1. ferromagnetic Ni(111) slab with one Hf-for-Ni substitution 2.0 Å below the surface: r²SCAN+rVV10 on rescaled rev-vdW-DF2 geometries (remark: the same calculation in rev-vdW-DF2 missed its lab check on pure metals) substitution energy (Hf taken from solid Hf, Ni returned to ferromagnetic solid Ni) -1.02 eV, segregation energy (from the like site 4.0 Å deep, negative if this site is favored) -0.24 eV
2. the reaction CCCO* → C2* + CO* on Rh(100): harmonic transition-state theory on RPBE//rev-vdW-DF2 log10 of the forward rate constant in s⁻¹ (200 °C) 7.0, log10 of the forward rate constant in s⁻¹ (300 °C) 8.1, log10 of the forward rate constant in s⁻¹ (400 °C) 8.9, log10 of the backward rate constant in s⁻¹ (300 °C, per site at unit coverages) 3.9
3. amorphous mixed oxide of indium, gallium and zinc in the atomic proportions 1:4:1, In atom (bonded to 6 O; 3.21 Å from the defect) at interstitial H (charge -1; as a hydroxyl; nearest metals Ga at 2.5 Å, In at 2.7 Å, In at 2.8 Å, In at 3.2 Å and Ga at 3.2 Å): LAK on r²SCAN geometries (remark: such values missed their lab check, which had only other elements; a learned potential made the glass; metals trap two of the electrons, and in HSE06 such forms are almost never as stable as charge +1) quadrupole coupling C_Q of ¹¹⁵In 216 MHz
4. short-circuited Mo(110)/ZrO2(001)/Mo(110) capacitor with a polar Pca2_1 film, 8 cation planes thick, bcc Mo strained to fit the film, abrupt single-domain model, polarization counted from cubic fluorite, with 1/2 O added and 1/2 H added for each outermost cation at its top interface, polarized toward the top interface: PBEsol with a finer k-mesh on r²SCAN+rVV10 geometries (remark: not checked against measurements; includes any change in the interface's reconstruction) energy change from the stoichiometric interface (relative to O2 and H2 at 0 K, uncorrected) -4.61 eV per OH added
5. Mo (bcc) sigma-5 (310)[001] symmetric tilt boundary containing Be, 1 solute atom per 0.78 nm²: DFT (PBEsol) (remark: only its sign in r2SCAN was checked against measurements) Rice-Wang change in the work of separation per solute atom (negative if embrittling) (solute left where the cleavage finds it) 0.03 eV
6. In2O3 in the amorphous phase, O atom (neighbours In at 2.13 Å (which has 4 O), In at 2.16 Å (6 O), In at 2.19 Å (5 O); 2.75 Å from the defect) at interstitial H (charge -1; as H on metal; nearest metals In at 1.8 Å, In at 2.0 Å, In at 3.1 Å, In at 3.2 Å and In at 3.2 Å): DFT (r2SCAN) (remark: not checked against measurements; a learned potential made the glass; usually not the lowest form at this charge; without the cell's charged background, about 0.2 eV higher per unit of positive charge; with the core hole its sign may differ) initial-state O 1s binding-energy shift (relative to its element's mean in the defect-free film) -0.49 eV, initial-state O 1s binding-energy shift (relative to the same atom without the defect) -0.60 eV
7. gas-phase protolysis RuCp2 + PH3 → Ru(PH2)Cp + CpH: r²SCAN-D4//ωB97X-D3(BJ) (remark: the same calculation in ωB97M-V missed its lab check on transition metals' reaction enthalpies) reaction enthalpy at 298 K 231.6 kJ/mol
8. rearranged form of amorphous InGaZnO4 with OH, then modified (added HCl: 3.4 per nm²), recoil ejection of ZnCl from the surface, kick along the outward normal to the group ZnCl as a whole, which has 2 Zn-O bonds to the surface and whose Zn lies 1.08 Å below the highest atom, 1.16 nm² cell at 0 K, one trajectory after a recoil of 5.227 eV, the departing fragment being the kicked atoms with any ligands that hung on them, less any that have broken away: r²SCAN molecular dynamics (remark: may be off, as the trajectory didn't conserve energy well; a learned potential made the glass) rise of the departing fragment (at 227.8 fs) 3.50 Å
9. SiC (P63mc), F on C's site at the threading edge (a-type) dislocation, 4H polytype, Burgers vector 1/3⟨11-20⟩, line along [0001], glide plane (1-100), lowest core structure found, one defect per 10.1 Å of line: dielectric-dependent r²SCAN hybrid on r²SCAN geometries (remark: the same calculation in r2SCAN missed its lab check in Si; may not be converged with the cell's size; a better reconstructed core would probably bind less) binding energy to the dislocation (positive if they attract, Fermi level at mid-gap, charge 0 at the core and +1 in the bulk) 5.55 eV
10. Ru(0001), with a quarter layer of O in hcp hollows (2×2), gain peak (mostly the C-H stretch of CH bonded to two C and Ru) in the infrared difference spectrum (after less before, reacting groups only, field normal to the surface, 20 cm-1 line width) of the step RuCp2 → C10H9Ru* + H* (RuCp2 dissociates at a C-H bond of a ring), 1.0 nm² cell: r²SCAN+rVV10 (remark: not checked against measurements; the product may have lower forms) infrared intensity gained (per cell, as that of one line of the same height) 4.0 km/mol
11. OH-terminated m-HfO2(-111) (terminal OH: 2.3 nm⁻², bridging OH: 2.3 nm⁻²), C atom (in C9H23HfN3; bonded to 2 H, N and C; one of 2 alike) of the adsorbed product of the step O-Hf(NEtMe)3* + O → O-Hf(NEtMe)2(NMeCHMe)* + OH (earlier: Hf(NEtMe)4 binds at O-H and loses NEtMe as HNEtMe), adsorption density 0.76 nm⁻²: r²SCAN on r²SCAN+rVV10 geometries (remark: the product may have lower forms) Bader charge of C (ground state) 0.39 e, Bader charge of C (with the core hole, counting its charge) -0.77 e, adsorbate's gain of Bader electrons with the core hole (which overstates the charge transfer) 0.15, range of the initial-state C 1s shifts over the like atoms (highest less lowest) 0.20 eV
12. hydroxyl-covered wurtzite-type ZnO(0001) bearing 5.6 bridge-bonded OH groups per square nanometer, surface O atom (bonded to H and 2 Zn; donating an H bond to O; 0.1 Å above the adsorbate-free surface's top heavy atom) beside intact adsorbed H2O, adsorption density 0.92 nm⁻²: PBEsol ΔSCF on r²SCAN+rVV10 geometries (remark: the slab has an unscreened polarization field; the slab's own field lowers the top's lines by roughly 0.2 eV against the substrate's; a bond of the surface opens) core-level O 1s binding energy (from the vacuum level of the adsorbate-free surface, calibrated to one measured line) 533.93 eV, core-level O 1s binding-energy shift (relative to the substrate's own line) 0.40 eV
13. In-Ga-O in the amorphous phase (In:Ga at. ratio 1:1), O atom (bonded to 2 In and 2 Ga at 1.85 to 2.49 Å), defect-free quenched configuration #7: HSE06 on r²SCAN geometries (remark: such values missed their lab check; a learned potential made the glass) quadrupole coupling C_Q of ¹⁷O 3.69 MHz
14. W5 adsorbed on the α-cristobalite SiO2(101) surface with 4.9 Si-H groups per nm², lowest-energy 3D or upright configuration: r²SCAN+rVV10 shortest W-W distance within the cluster 2.31 Å, shortest distance to a surface O atom 2.30 Å, net Bader charge on the cluster 0.20 e, net Hirshfeld spin moment on the cluster 1.9 μB, adhesion energy against the free cluster frozen in this shape (positive if bound) 1.70 eV
15. cubic Cu (Fm-3m, no. 225), randomly distributed Pd_Cu substitutional defects, N_defects/N_sites = 5.8/100: r²SCAN on PBEsol geometries density of states at the Fermi level 0.28 states/(eV atom)
16. hydrogenated amorphous silicon carbonitride (SiCN:H) with 21% H (modelled as Si46N32C26H28), reaction Si-C + H2 → Si-H + H-C of one molecule with one Si-C bond, at one 2.09 Å bond picked for a low transition state, with the attacked Si bonded to 2 N and 2 C, and the leaving C to 1 H and 3 Si at angles of 101°, 111° and 129° to the bond: rev-vdW-DF2 on r²SCAN+rVV10 geometries (remark: not checked against measurements; the glass is a bond-switching model; this glass's gap and easiest reactions may be those of defects) energy of the molecule beside the bond before it reacts (relative to the free gas and the empty glass) 0.79 eV